Simulation summary

Ni5Zn (space group R32, #155) by HSE06 hybrid DFT (remark: doubtful: it includes the strain energy of another functional's geometry) -> formation energy -0.02 eV/atom
Pb2S5Zn3 (space group R3m, #160), P = 3 GPa by r2SCAN meta-GGA -> electron effective mass 0.84 m_e
AuHgSc (space group Cmcm, #63) by SG4 -> density of states within about 0.4 eV of the Fermi level 0.525 states/eV per atom, energy relative to the P-62m structure -32.02 meV/atom
Ba3O5Sn (space group P-43m, #215), fixed Ba3GeO5 cell by GW (G₀W₀@HSE06) -> theoretical band gap 3.27 eV
Cu2PbSeS2 (space group Cc) by DFT (PBEsol) -> elastic Debye temperature 207.8 K
Ru8Ni (space group I4/mmm) by PET-OMat-S (machine-learned potential) -> formation energy 0.12 eV/atom
Bi2Ge3Te6 (space group R-3m, #166), +3.6% [1-100]/[0001] shear strain by r²SCAN+rVV10 (remark: doubtful) -> hole mass (harmonic mean over directions) 0.175 m_e
Si3Ge4 (space group C2/m) by PET-OMat-S (machine-learned potential) -> volume 22.2 Å³/atom
NbCu2Co (space group P4/mmm) by HSE06 hybrid DFT -> theoretical band gap 0.00 eV
Ni2SnSb (space group Amm2) by r2SCAN meta-GGA (remark: doubtful: it includes the strain energy of another functional's geometry) -> formation energy -0.08 eV/atom
Sn5SiC4 (space group Cm), at 8 GPa by DFT (PBEsol) -> density of states within about 0.2 eV of the Fermi level 0.320 states/eV per atom
Br3KYb (space group Pm-3m, #221), +1.5% isotropic strain within the (111) plane by r2SCAN meta-GGA -> electron effective mass 0.39 m_e
Bi2CuK5 (space group R-3m, #166) by HSE06 hybrid DFT -> theoretical smallest direct gap 0.885 eV, hole mass (harmonic mean over directions) 0.808 m_e
Al8As3P5 (space group Amm2, #38), fixed Al8P5Sb3 cell by DFT (PBEsol) (remark: doubtful) -> electron effective mass 0.33 m_e
CdF6Pt (space group P-31c, #163) by SevenNet-0 (machine-learned potential) -> lowest optical phonon at the zone centre (negative if imaginary) 58.17 cm⁻¹
Cd3MgS2Te2 (space group Pmm2, #25), -0.8% isotropic strain within the (100) plane by PET-OMat-S+D3(BJ) (machine-learned potential) -> energy relative to the unstrained cell 0.833 meV/atom, mean in-plane stress, positive in tension -0.570 GPa